formula & symmetry & system & method & remark & result & observed \\
\hline
orthorhombic AlIn$_{2}$Sc$_{2}$N$_{5}$ & Imm2 & (010) surface, 6.8 Å film & DFT-PBEsol & - & calculated band gap 0.96 eV & - \\
monoclinic SnSiGe$_{2}$ & Cm & - & DFT (LDA) & - & volume 23.7 Å³ per atom & - \\
monoclinic Al$_{3}$GaSc$_{2}$N$_{6}$ & C2/m & - & PET-OMat-S (machine-learned potential) & - & bulk modulus 225 GPa & - \\
CuPt-ordered Ga$_{2}$PAs & - & (11$\bar{2}$0) surface, 6.0 Å film & PBE+D3 & doubtful: it includes the strain energy of another functional's geometry & surface energy 0.87 J/m² & - \\
La2NbCrGe6 & P-3m1 & - & optB88-vdW & - & density of states within about 0.4 eV of the Fermi level 0.464 states/eV per atom & - \\
monoclinic Pt$_{3}$SnSSe$_{7}$ & Pm & neutral platinum vacancy defect (next to 2 S and 4 Se), 24-atom cell & PBE+D3(BJ) & - & mean outward shift of the defect site's first shell of neighbours -0.019 Å; largest shift of a host atom 0.530 Å & - \\
trigonal W$_{4}$Se$_{7}$Te & P3m1 & neutral tellurium antisite on the tungsten site (site 3 of 4), 36-atom cell, from the pure elements & DFT (LDA) & doubtful: it includes the strain energy of another functional's geometry & formation energy 4.13 eV & - \\
hexagonal close-packed zirconium & - & (10$\bar{1}$1) surface, 14.8 Å film & MEAM (force field) & - & surface energy 2.41 J/m² & Zr (α (hcp), P63/mmc): mean surface energy = 1.9 J/m² \\